Calculated properties

| Compound | Symmetry | Case | Method | Remark | Result |
|---|---|---|---|---|---|
| rhombohedral ordered Mg₀.₈Cd₀.₂S | R3m, rhombohedral | - | HSE06 | - | calculated band gap 3.4 eV |
| monoclinic RuSr₃O₆ | P2₁/c, monoclinic | (001) surface | r2SCAN | - | surface energy 0.8 J/m² |
| tetragonal Ti₂Si | I4/mcm, tetragonal | - | r2SCAN | - | mean ε2 of the transitions between bands from 800 to 2500 nm 34.7; mean absorption of a small sphere in water from 700 to 1350 nm 4.9 μm² per μm³; mean absorption of a small sphere in water from 400 to 700 nm 14.6 μm² per μm³ |
| orthorhombic BiY₃O₇ | Cmcm, orthorhombic | - | HSE06 | - | formation energy -2.8 eV per atom |
| orthorhombic Ir₂Mg₃P₂ | Cmcm, orthorhombic | - | r2SCAN | - | density 7.56 g/cm³; energy above competing phases 42 meV/atom; cohesive energy 4.39 eV/atom; states at Fermi level 0.26 per eV per atom |
| Sm2TlH2 | I4/mmm | - | r2SCAN | - | formation energy -0.7 eV per atom |
| YInO3 | P63cm | - | r2SCAN | - | lattice thermal conductivity in its best direction at 300 K by the Boltzmann equation in r2SCAN 13.32 W/(m K) |
| trigonal InTiZrN | P3̄m1, trigonal | temperature: 300, mass of: In, mass: 300.0 | Boltzmann equation in the hybrid HSE06, with In's mass set to 300 | without scattering by electrons; metallic, and in good metals electrons carry most of the heat; the lattice part leaves out scattering by electrons, so may be too high | lattice thermal conductivity along b at 300 K by the Boltzmann equation in HSE06, with one element's mass changed 17.35 W/(m K); lattice thermal conductivity along c at 300 K by the Boltzmann equation in HSE06, with one element's mass changed 8.26 W/(m K) |